Simulation summary

SevenNet-0 (machine-learned potential) gives a substitutional P impurity at the C site (P_C) in C1 Si1 in I-4m2 (under +1% of biaxial strain in the (001) plane, 1 in 16) a substitution energy of 1.43 eV.

DFT (PBE) predicts that the cadmium zinc oxide Cd2Zn3O5 in R3m has a unit-cell parameter a of 3.382 Å and a unit-cell parameter c of 42.54 Å.

DFT (PBEsol) predicts that neutral antisite Cd on the Te sublattice (Cd_Te) in Cd2 Se1 Te1 in R3m (28-atom cell, from the pure elements) (remark: doubtful) has a formation energy of 2.79 eV.

HSEsol gives the (11-20) surface of HgCdSe2 in P3m1 (4.4 Å film) an ionisation energy of 6.34 eV.

DFT (PBE) predicts that a (11-20)-oriented surface of ferroelectric LiNbO3 (10.4 Å film) has an ionisation energy of 6.67 eV.

PET-OMat-S (machine-learned potential) gives a substitutional Sb impurity at the Sn site (Sb_Sn) in copper iron tin sulfide Cu2FeSnS4 in Fmm2 (1 in 4) a substitution energy of 0.89 eV.

DFT (PBEsol) gives double perovskite La2CrFeO6 in R-3 a theoretical max. energy gap near EF of 0.416 eV and a theoretical energy gap between occupied and unoccupied states of 0.416 eV.

rev-vdW-DF2 predicts that FeSe in P4/nmm (remark: doubtful) has a density of states N(E) averaged over approximately EF ± 0.2 eV of 0.752 states/eV per atom and an average Fermi velocity of 2.487 10⁵ m/s.

HSE06@PBE gives a (11-20)-oriented surface of indium gallium nitride InGaN2 in P3m1 (8.4 Å film) an ionisation energy of 6.14 eV.

DFT (PBEsol) gives a (11-20)-oriented surface of AgAl intermetallic in R-3m (7.3 Å film) a density of states N(E) averaged over approximately EF ± 0.2 eV of 0.317 states/eV per atom.

DFT (PBE) predicts that a neutral vacant Ba site (Va_Ba) in barium chloride BaCl2 in Pnma (24-atom cell, Cl-rich) (remark: doubtful: it includes the strain energy of another functional's geometry) has a formation energy of 0.88 eV.

DFT (PBE) predicts that a neutral vacant Si site (Va_Si) (site 8 of 9) in tin silicide SnSi9 in Cm (30-atom cell, Sn-rich) has a formation energy of 3.60 eV.

DFT (PBE) predicts that the (10-10) surface of NiPd in P-3m1 (9.3 Å film) has a specific surface energy of 1.29 J/m2.

GLLB-SC predicts that Mo1 S2 Se2 W1 in Pm has a hole effective mass (harmonic mean over directions) of 0.873 m_0.

DFT (PBEsol) gives Hf4ZrTiN6 in Cm a formation enthalpy of -1.96 eV atom⁻¹.

DFT (PBE) gives the aluminum indium oxide AlIn3O6 in R3 a relative permittivity εr (electronic contribution, averaged over directions) of 4.677 and a long-wavelength index of refraction (isotropic average) of 2.163.

r2SCAN+rVV10 predicts that a substitutional Bi impurity at the Si site (Bi_Si) (site 2 of 2) in palladium silicide Pd2Si in P31m (1 in 9) (remark: doubtful: it includes the strain energy of another functional's geometry) has a substitution energy of 3.02 eV.

DFT (PBEsol) gives a (100) slab of gallium oxide Ga2O3 (about 12 Å thick) a unit-cell parameter a of 3.050 Å, a length of lattice vector b of 5.814 Å, an average nearest-neighbor distance of 1.869 Å and a thickness t measured between outermost atomic centres of 10.08 Å.

DFT (PBEsol) predicts that Co substituting for Au in LiAuO2 in C2/c (25% Co) has a unit-cell parameter a of 11.07 Å, a length of lattice vector b of 3.758 Å, a unit-cell parameter c of 5.298 Å, an average of the 4 shortest interatomic distances from the doping site of 1.812 Å and a per-atom volume change ΔV/V0 of -4.845 %.

DFT (PBE) predicts that neutral antisite Pd on the Ti sublattice (Pd_Ti) in titanium palladium silicide TiPdSi2 in Pmn21 (32-atom cell, from the pure elements) (remark: doubtful: it includes the strain energy of another functional's geometry) has a formation energy of 1.31 eV.

r2SCAN meta-GGA predicts that Y substituting for La (site 2 of 2) in cubic La2O3 in Ia-3 (1 in 16) has a substitution energy of -0.26 eV.

DFT (PBEsol) predicts that a (001)-oriented surface of rock-salt PbS (5.9 Å film) has an electron affinity (EA) of 2.89 eV. In the lab, PbS (Fm-3m) shows an electron affinity of 4.6 eV (300 K).

HSE06@PBE gives a 2D form of Re1 S1 Se1 in P-1 (2 layers) an ionisation energy of 5.54 eV.

DFT (PBEsol) gives Pt substituting for Cu in AlCu in R-3m (1 in 16) a unit-cell parameter a of 2.755 Å, a unit-cell parameter c of 12.23 Å, an average of the 12 shortest interatomic distances from the doping site of 2.694 Å and a per-atom volume change ΔV/V0 of 0.456 %.